DFT results

Within DFT-PBEsol, Ag3AsS4 in Pmn21 (at 1.5 GPa) is found to have a computed smallest valence-to-conduction band gap at the same k-point of 0.528 eV.
BaPbAl₄S₈ in P422, no. 89 (biaxially strained by -1.5% in the (100) plane) was studied in DFT (LDA), where its computed smallest valence-to-conduction band gap at the same k-point equals 2.999 eV.